Calculated properties

compound & space group & theory & result \\
\hline
Ag2TeSe3 & Immm & r2SCAN meta-GGA & unscreened Drude plasma energy 3.21 eV; lowest bare plasma energy over all polarisations 2.66 eV; energy of the lowest plasmon mode 16.25 eV; percentage of solar radiation absorbed by an opaque slab 36 %; light transmittance τ$_v$ of a 10 nm layer 14 %; spectral width of the hyperbolic regime 0.10 eV \\
GaRhTaO$_6$ & P4$_2$nm & r2SCAN meta-GGA & mean Bader charge on gallium atoms 2.05 e; mean Bader charge on rhodium atoms 1.70 e; mean Bader charge on tantalum atoms 3.05 e; mean Bader charge on oxygen atoms -1.13 e \\